formula	case	functional	remark	result
N on O's site in amorphous InGaZnO4 (cooled at 270 K/ps)	at an O site originally bonded to Ga at 1.83 Å, Zn at 2.02 Å, In at 2.14 Å, In at 2.21 Å	r2SCAN	a learned potential made the glass; not checked against measurements, and a related check on crystals missed; one site in one model	transition level above valence band (+1/-1) 0.49 eV
a single Cu adatom on one layer of pseudomorphic Cu on Ir(111)	-	r2SCAN+rVV10	not checked against measurements; the added element's arrangement is assumed	hopping diffusion barrier in the easiest direction 0.105 eV
bare Co(0001) surface	surface Co atom (bonded to 9 Co, and to As of the adsorbate; level with the adsorbate-free surface's top heavy atom; one of 2 alike) beside reacted AsH3 (split into As (on Co) and 3 × H (on Co)), adsorbed at an areal density of 1.19/nm²	PBEsol ΔSCF on r2SCAN+rVV10 geometries	its lab check passed, but had no case like this; its calibration, in a metal, may not carry over; other products may be lower; about the mean of a spin-split line	core-level Co 2p3/2 binding energy (from the Fermi level, calibrated to one measured line) 778.26 eV
orthorhombic Hf0.5Zr0.5O2 capacitor with W(001) electrodes	O atom (bonded to 1 W at 2.00 Å and 3 Zr at 2.12 to 2.44 Å; 1.9 Å into the orthorhombic Hf0.5Zr0.5O2 from the electrode's outer plane that the polarization points away from) in a stack	r2SCAN ΔSCF	atoms' shifts narrowly missed their lab check; one small model of the interface; the shift's zero is unsure by a few tenths of an eV	core-level O 1s binding-energy shift (relative to the mean line 3 to 5.5 Å from the metal in the orthorhombic Hf0.5Zr0.5O2) -0.37 eV
self-trapped holes (a peroxide at charge +2) in amorphous In-Ga oxide (In:Ga = 2:1)	on atoms within a few Å of an O site at the top of the valence band, originally bonded to Ga at 1.82 Å, In at 2.11 Å, In at 2.25 Å	HISS	a learned potential made the glass; not checked against measurements, and a related check on crystals missed; one site in one model	transition level below conduction band (+2/0) 1.87 eV; transition level above valence band (+2/0) 1.65 eV
the reaction BOCH(CH2N(CH3)2)(CH3)* → dmap* + B* on Ni(111)	dmap: 1-dimethylamino-2-propoxide	RPBE//rev-vdW-DF2	-	activation barrier from the adsorbed reactant 2.63 eV
amorphous Si3N4 with surface densities of 4.3 NH2 and 4.3 NH per nm²	reaction C6H4N3* + H* → benzotriazole at a full inhibitor layer of benzotriazole (bound by benzotriazole + NH2* → C6H4N3* + NH3; 3.4 per nm²), slab cell with a surface area of 1.16 nm²	transition-state theory on r2SCAN+rVV10	this method missed its lab check on layers' densities and losses; its edge-sharing tetrahedra may be unusually reactive; one patch of a glass that a learned potential made; the slab has a lower form	Arrhenius activation energy of desorption of the gaseous product (250 °C) 0.38 eV; log10 of the prefactor of desorption of the gaseous product in s⁻¹ (250 °C) 16.1; log10 of the rate constant of desorption of the gaseous product in s⁻¹ (250 °C) 12.4
surface reaction SiH2N(C(CH3)(NCH3))(CH3)(ads) → SiHN(C(CH3)(NCH3))(CH3)(ads) + H(ads) on Ru(10-15)	-	r2SCAN+rVV10//rev-vdW-DF2	not checked against measurements	reaction energy (each species adsorbed separately) -0.62 eV
Si(100)-(2×1), with one H on each dimer atom	etch step (*Si)2(*SiH)SiF + H2O2(g) → (*Si)2SiF(OH) + *SiH(OH) (H2O2 breaking the Si-Si dimer bond), 1.18 nm² cell	HSE06-D3(BJ)//r2SCAN+rVV10 with a CCSD(T) cluster correction	not checked against measurements; other bonds change too	reaction energy (from the separated reactants to the product) -5.38 eV
bare W(110) surface	O atom (in C6H15O3Si; bonded to C and Si) of reacted Si(OEt)4 (split into C6H15O3Si (on W) and C2H5O (on W)), adsorbed at an areal density of 0.88/nm²	RPBE ΔSCF on r2SCAN+rVV10 geometries	its lab check passed, but had no case like this; other products may be lower	core-level O 1s binding energy (from the Fermi level, calibrated to one measured line) 531.86 eV
stack of two α-In2Se3-type In2S3 quintuple layers in the AbBcA BaCcB configuration with their tetrahedrally coordinated sides at the outer surfaces	site letters run upward, cations lowercase and anions uppercase, doped between two symmetric gate electrodes, Fermi statistics at 300 K, nuclei fixed	rev-vdW-DF2	not checked against measurements	share of the carriers on layer 1 from the bottom with 3×10¹³ holes per cm² 0.51; share of the carriers on layer 2 from the bottom with 3×10¹³ holes per cm² 0.49; share of the carriers on layer 1 from the bottom with 1×10¹³ holes per cm² 0.51; share of the carriers on layer 2 from the bottom with 1×10¹³ holes per cm² 0.49; share of the carriers on layer 1 from the bottom with 0.3×10¹³ holes per cm² 0.51; share of the carriers on layer 2 from the bottom with 0.3×10¹³ holes per cm² 0.49
Zr-substituted In2O3 (Ia-3, 3.12% of In atoms replaced, dopant density 9.5×10²⁰ cm⁻³)	ordered array of neutral impurities, 6 nearest-neighbor O, pure host's r2SCAN lattice, local symmetry 2, spin-orbit coupling neglected	TASK on r2SCAN geometries	not checked against measurements; another form is close in energy, and other methods may prefer it	Fermi level above the conduction band edge (undoped host with as many electrons in rigid bands) 1.110 eV; density of states at the Fermi level (undoped host with as many electrons in rigid bands) 1.6e+21 per eV per cm³